Compound & Space group & System & Theory & Result \\
\hline
ZnAl₂SnP₄ & #82 & - & DFT (r2SCAN) & incompressibility 82 GPa \\
Ni₁₆TlGe₁₅ & #6 & - & DFT (r2SCAN) & incompressibility 144 GPa \\
HfRuTe & #216 & - & DFT (r2SCAN) & calculated electronic band gap 0.5 eV \\
YScSn & I4/mmm & - & DFT (PBEsol) & ρ 5.45 g/cm³; formation energy with respect to competing phases 15 meV/atom; D(EF) 1.46 per eV per atom \\
L11 PtCu & - & - & DFT (r2SCAN) & net magnetization 0.0 Bohr magnetons per atom \\
Zr3Al3C5 & P63/mmc & (0001) surface & DFT (r2SCAN) & E_surf 1.8 J m-2 \\
Zr₁₉TiSnSb₁₂N₃ & #1 & - & DFT (r2SCAN) & E_form -1.0 eV per atom \\
(201̄)-oriented CuMnS₂ surface & #8 & - & DFT (r2SCAN) & E_surf 0.5 J m-2 \\